Computed values

Q: What does r²SCAN give for Sc3BiAsO (P21/m)?
A: The ρλ along the worst axis is 63.1 ×10⁻¹⁶ Ω m².

Q: What does r²SCAN give for Tm2Au (Pnma)?
A: The lightness in the CIE L*a*b* color space is 77, the CIELAB a* is -2, the b* value is 6 and the C* value in CIELAB color space is 6.

Q: What does r²SCAN give for FrPd2O3 (R-3m)?
A: The number of electrons in occupied 4d states per Pd atom is 8.4, the mean energy of the filled palladium 4d states measured from the valence band edge is -2.94 eV, the number of electrons in occupied 2p states per O atom is 4.9 and the mean energy of the filled oxygen 2p states measured from the valence band edge is -4.33 eV.

Q: What does r²SCAN give for Ba2Au4Zn3Bi (P-4m2)?
A: The number of electrons in occupied 6s states per Bi atom is 1.9, the occupied Bi 6s band centre relative to EF is -11.09 eV, the number of electrons in occupied 6p states per Bi atom is 4.1 and the occupied Bi 6p band centre relative to EF is -2.90 eV.

Q: What does r²SCAN give for Na2RhNpSe4 (P2/m)?
A: The E_form is -1.23 eV atom⁻¹.

Task: estimate the r²SCAN result for KCoIrS3 (P21/m).
Answer: atomic volume 20.3 Å3/atom

Task: estimate the r²SCAN result for ScHfPd4Ga2 (P-6m2).
Answer: D(EF) 0.57 per eV per atom

Task: estimate the r2SCAN+rVV10 result for C16H20Cl2CuN8O6 (P-1).
Answer: spontaneous magnetization 0.024 T